DFT results

When AtC2Ca2 [C2/c, No. 15] is calculated with r²SCAN, the unit-cell parameter a is 15.26 angstrom, the lattice parameter b is 4.308 angstrom, the lattice parameter c is 7.272 angstrom, the D_calc is 4.459 g/cc, the average nearest-neighbour interatomic distance is 2.165 angstrom and the conventional unit-cell parameter β is 101.8 °.

We ran r2SCAN+SOC on the (100) surface of Ta5Pt [Cmmm] (10.0 Å film) and found that its vacuum work function is 3.94 eV.